Calculations on rhombohedral KSr2Ca2N2ClF2 [No. 160] with r2SCAN yield a volume of 18.9 Å³ per atom.

Calculations on the trigonal Co2OsAl3(10-12) surface [No. 164] with r2SCAN yield a surface energy of 2.44 J/m².

Calculations on tetragonal ZnIn2GeN4 [No. 82] with r2SCAN+rVV10 yield a volume of 13.2 Å³ per atom.

Calculations on BaScGe [P4/nmm] with r2SCAN yield a volume of 29.7 Å³ per atom.

Calculations on MgMnGa2N4 [Pmn21] with r2SCAN yield a volume of 11.6 Å³ per atom.

With HSE06, we obtain for rhombohedral CuGeAsS [No. 160] a calculated least direct gap of 0.39 eV and a calculated band gap with spin-orbit coupling of 0.39 eV.

Calculations on RbKLi2O2 [C2/m] with G0W0@r2SCAN yield a calculated band gap by G0W0 of 5.09 eV.

With r2SCAN, we obtain for the tetragonal ZrZnAl2(111) surface [No. 123] a work function of 4.44 eV.

Calculations on the hexagonal Hf2Mo3N6(11-23) surface [No. 193] with r2SCAN yield a work function of 3.31 eV.

With HSE06, we obtain for tetragonal BeB2O4 [No. 122] a calculated band gap of 9.57 eV.

Calculations on tetragonal Mn2Fe2BSb2 [No. 87] with r2SCAN yield a formation energy of -0.09 eV per atom.

With r2SCAN, we obtain for tetragonal Al2V3O8 [No. 96] a formation energy of -2.85 eV per atom.

With r2SCAN, we obtain for Co6NbTe3 [P63/m] a bulk modulus of 67 GPa.

Calculations on hexagonal Sr2Ca3V3O13 [No. 174] with r2SCAN+U yield a volume of 14.4 Å³ per atom.

With r2SCAN+U+rVV10, we obtain for the orthorhombic Fe2O(NO3)4(111) surface [No. 43] (remark: may be polar) a surface energy of 0.24 J/m².

With r2SCAN+rVV10, we obtain for Na3AlTe3 [Pnma] a calculated band gap of 1.55 eV.

With the study of a defect (r2SCAN, against HSE06's band edges), we obtain for interstitial H in CaTa2O6 [Pbcn] a defect's formation energy in mid-gap, under the growth that favours it of 0.48 eV.

Calculations on monoclinic B3AsP2 [No. 9] with r2SCAN yield a shear modulus of 161 GPa and a Young's modulus of 361 GPa.

With r2SCAN+rVV10, we obtain for triclinic Tl3BiO3 [No. 2] a bulk modulus of 28 GPa.

With r2SCAN, we obtain for monoclinic In4B9N13 [No. 8] a volume of 11.7 Å³ per atom.

With r2SCAN+rVV10, we obtain for hexagonal K2Zr3Pd9P7 [No. 174] a density of 7.35 g/cm³, an energy above competing phases of 8 meV/atom, a cohesive energy of 4.87 eV/atom and a states at Fermi level of 0.42 per eV per atom.

With r2SCAN, we obtain for trigonal LiMg3Pt2Ga2 [No. 156] a formation energy of -0.70 eV per atom.

With r2SCAN, we obtain for K9Hg5TlTe5 [I-4] a magnetic moment of 0.00 μB per atom.

With r2SCAN, we obtain for orthorhombic Zr4Si5Se [No. 63] a mean surface energy of the equilibrium shape of 0.62 J/m², a share of the equilibrium shape on its main form of face of 73 %, a flatness of the equilibrium shape of 5.33, an elongation of the equilibrium shape of 1.03, a sphericity of the equilibrium shape of 0.60 and a formation energy of a 5 nm particle of -0.801 eV per atom.